1. TiSi2(131) surface step SiH2Br(ad) → SiHBr(ad) + H(ad) (Strukturbericht C54, Si/Ti-terminated, cell edges a < b < c): r²SCAN+rVV10//rev-vdW-DF2 (remark: not checked against measurements) reaction energy with each species adsorbed separately -0.39 eV
2. gas-phase conversion of SnCl4 to Sn(NH2NH)Cl3 via protonolysis by N2H4 with release of HCl: PBE0-D3(BJ)//ωB97X-D3(BJ) ΔH_rxn at 298 K 65.7 kJ/mol
3. clean (110) surface of tungsten, reaction Hf(NMe2)4 → C8H23HfN4* + H* (by C-H scission; Hf(NMe2)4 = tetrakis(dimethylamido)hafnium) at a full inhibitor layer of hexamethyldisilazane (bound by SiMe3(NHSiMe3) → Si2C6H18N* + ½ H2; 2.0 per nm²), A = 1.48 nm², P = 10 Pa: transition-state theory on r²SCAN+rVV10 (remark: not checked against measurements; an unconfirmed saddle; the inhibitors move aside, over an unknown barrier; with estimated vibrations) log10(ν / s⁻¹) of the reaction out of the adsorbed state at 250 °C 8.5, log10 of the forward rate constant from the adsorbed state (s⁻¹) at 250 °C -3.1
4. one Sb atom on free-standing pristine monolayer GaS, where it lands, in a periodic sheet of 64 atoms: HSE06+rVV10 on r²SCAN+rVV10 geometries HOMO energy relative to the vacuum level on the atom's side -5.89 eV, bottom empty electronic level, measured from the vacuum level on the side where the atom sits -3.65 eV
5. the gas-phase dissociative electron attachment e⁻ + GeMeCl → GeMe + Cl⁻: PBE0-D3(BJ)//ωB97X-D3(BJ) (remark: not checked against measurements) thermodynamic threshold energy at 0 K 0.64 eV
6. gaseous Ru(CO)3(thf)⁻, doublet, anion of: tricarbonyl(tetrahydrofuran)ruthenium: ωB97X-D3(BJ) shortest central atom–ligand distance d(Ru–C) 1.837 Å, maximum Ru–C distance (central atom to ligand) 1.877 Å, centre-to-ligand Ru–O distance 2.467 Å, min ∠C-Ru-C 96 degrees, maximum C-Ru-C angle 121 degrees, smallest C–Ru–O valence angle 112 degrees
7. hydroxylated α-Al2O3(0001), with 15.3 bridging OH per nm², reaction O-H* + Hf(NEtMe)4 → O-Hf(NEtMe)3* + HNEtMe (first ligand exchange), 1.37 nm² cell: r²SCAN+rVV10 (remark: other bonds change too) ZPE correction to the reaction energy, separated reactants → separated products 0.00 eV
8. Σ57 (445)[1-10] symmetric tilt grain boundary in CsCl-type RhAl: r²SCAN + Landauer transport (remark: this method missed its lab check on pure metals' clean boundaries; a lower structure may exist; may not be converged) resistance-area product 2.94 fΩ m², average reflection probability R 55.3 %, area-normalised Landauer conductance, G/A 0.1878 ×10¹⁵ S/m²
9. MoOBr(ads) on Mo(111): rev-vdW-DF2 (remark: this method missed its lab check) ΔE_ads (negative for stable adsorption) -7.02 eV, E_form using solid Mo and HBr, H2O and H2 gases as references -3.63 eV
10. RuAl [Pm-3m, No. 221], iron diffusion by exchange with a vacancy, replacing ruthenium, paired with a vacancy on the Ru sublattice, rich limits from elemental solids or vacancy formation energy falling to zero, secondary compounds ignored: RPBE on r²SCAN geometries (remark: the same calculation in r2SCAN missed its lab check; an upper bound; diffusion in real samples may be far faster) E_a for diffusion, equilibrium c_v, Ru-rich 3.72 eV, E_a for diffusion, equilibrium c_v, Al-rich 2.45 eV
11. substitutional F at the O site in amorphous InGaZnO4 quenched at 3 K/ps, charge state +1, fluoride ion, F–In bond lengths 2.21, 2.22 and 2.23 Å: r2SCAN meta-GGA (remark: a learned potential made the glass) highest harmonic vibrational frequency of the defect atoms (host fixed) 354 1/cm, Bader charge q_Bader of that F -0.79 e
12. reaction Ni(tmeda)Cl2* + SiI3* → Ni(tmeda)Cl* + SiClI3* on Ni-terminated δ-Ni2Si(100) (axes b < a < c), tmeda: tetramethylethylenediamine: r²SCAN+rVV10//rev-vdW-DF2 (remark: this method puts whole depositions too far uphill) reaction energy with each species adsorbed separately 0.16 eV